According to TASK, an O vacancy near the interface of orthorhombic HfO2(100) on amorphous SiO2 (3.0 Å into the orthorhombic HfO2 from interface 2, at a site bonded to 4 Hf) (remark: one site in one model; shallow levels aren't counted; the defect moves or rebonds away from this site; a nearby site is lower; a lower state of another sort isn't counted) has a favored charge state at EF = EV of orthorhombic HfO₂ of 2 e and a favored charge state at EF = EC of orthorhombic HfO₂ of -2 e.